{"formula": "amorphous phosphosilicate with a 1:8 phosphorus-to-silicon atom ratio (represented by Si32P4O74)", "case": "reaction P-O + H2 → P-H + H-O of one molecule with one P-O bond, at one 1.55 Å bond chosen for a low-energy saddle point, where the P under attack has 4 O neighbours and the leaving O has 1 P and 1 Si, its other bond lying at 147° to this one", "xc": "r2SCAN+rVV10", "remark": "the glass is a bond-switching model", "zero-point contribution to the precursor-state energy (referenced to the gas-phase molecule and pristine glass) [eV]": 0.09, "ZPVE contribution to the reaction energy ΔE_r (w.r.t. the gas-phase reactant and guest-free glass) [eV]": 0.29}
{"formula": "gas-phase dissociative electron attachment e⁻ + SnCl2(NHMe2) → SnCl(NHMe2)⁻ (as loosely held pieces) + Cl", "xc": "B2GP-PLYP-D3(BJ)//ωB97X-D3(BJ)", "remark": "not checked against measurements", "thermodynamic threshold (T = 0 K) [eV]": 3.51}
{"formula": "gas-phase dissociative ionization e⁻ + WO2(OMe) → WO2 + OCH3⁺ (rearranged) + 2 e⁻", "xc": "r2SCAN-D4//ωB97X-D3(BJ)", "remark": "not checked against measurements", "thermodynamic threshold (T = 0 K) [eV]": 12.27}
{"formula": "overall ALD reaction MoI4(g) + 4 SiH(CH3)3(g) → Mo(s) + 4 SiI(CH3)3(g) + 2 H2(g)", "xc": "CCSD(T) with measured sublimation enthalpies", "ΔH(298 K) of reaction [eV]": -3.55}
{"formula": "clean Ru(0001) surface after uptake of 11.9 O atoms/nm²", "case": "removal of one surface atom as RuO3(g), 0.76 nm² supercell", "xc": "RPBE//r2SCAN+rVV10", "remark": "not checked against measurements; an upper bound", "E_removal (easiest site found, any ligands from the surface) [eV]": 4.68}
{"formula": "HfZrO4", "sg": "P21", "case": "Ce on Zr's site, an ordered alloy", "xc": "DFT (r2SCAN)", "nearest-neighbor Ce-O distance (charge state -1) [angstrom]": 2.21, "off-center displacement of Ce (charge state -1) [angstrom]": 0.11}
{"formula": "orthorhombic Pca2₁ HfO2", "case": "(101) film, equibiaxial strain -3% (tensile positive)", "xc": "DFT (r2SCAN)", "remark": "not checked against measurements", "mean static dielectric constant at fixed strain": 20.5, "κ along the surface normal of the film (static, fixed strain)": 22.3, "mean high-frequency relative permittivity": 4.73, "static relative permittivity ε_r along the long axis a at constant strain": 18.6, "clamped static relative permittivity along b": 20.4, "static k value along the polar c axis at fixed strain": 22.4}
{"formula": "amorphous WO3 with 4.1 OH per nm² (a model of tungsten's native oxide) versus methylated amorphous SiO2 (a model of SiOCH), with 2.8 Si-CH3 and 1.4 OH per nm²", "case": "initial uptake of bis(ethylcyclopentadienyl)ruthenium after the inhibitor butylphosphonic acid (100 Pa; a layer with a one-molecule gap in each cell wherever it stays, which leaves SiOCH with none), gas-phase precursor at a pressure of 10 Pa", "xc": "transition-state theory on HSE06-D3(BJ)//r2SCAN+rVV10 (no better than guessing on published processes)", "remark": "r2SCAN+rVV10 missed its lab check on sticking probabilities; first steps on ideal surfaces, not a film's selectivity; one patch of a glass that a learned potential made; the limits are for a further step that takes 1 s or no time; the slab may have a lower form; this approach missed its lab check on selectivity; uptake on SiOCH may be too high; uptake on oxidised W is rough", "lower limit of log10 of the uptake rate on oxidized W over that on SiOCH at 150 °C": 10.5, "upper limit of log10 of the uptake rate on oxidized W over that on SiOCH at 150 °C": 22.8}
{"formula": "gas-phase dissociation ZnMe(iPr)⁺ → Zn(iPr)⁺ + CH3", "xc": "ωB97M-V//ωB97X-D3(BJ)", "remark": "not checked against measurements", "E_diss at 0 K [eV]": 1.76}
{"formula": "a regular Si-Si bond with added 2 F near the interface of nitrided SiO2 on Si(001)", "case": "1.2 Å into the Si from interface 1", "xc": "hybrid DFT (HSE06)", "remark": "one site in one model", "net spin moment of the cell at charge 0 [μ_B]": 0.00}
{"formula": "non-crystalline In–Ga–Zn oxide with [In]:[Ga]:[Zn] = 5:1:6", "case": "O atom (bonded to 1 In, 1 Ga and 2 Zn at 1.88 to 2.29 Å), quenched structure 3, no defects", "xc": "r2SCAN with semicore states", "remark": "such values missed their lab check; a learned potential made the glass", "¹⁷O quadrupole coupling C_Q (eQV_zz/h) [MHz]": -2.04}
{"formula": "O on N's site in a stack of monoclinic HfO2(010) between TiN(001) electrodes with 7.5 more O per nm²", "case": "4.4 Å inside the electrode from interface 1, at a site bonded to 6 Ti, 9.4×10¹³ per cm²", "xc": "DFT (r2SCAN)", "remark": "one site in one model; only its sign was checked against measurements", "electron Schottky barrier shift (positive if the effective work function rises) [eV]": -0.03}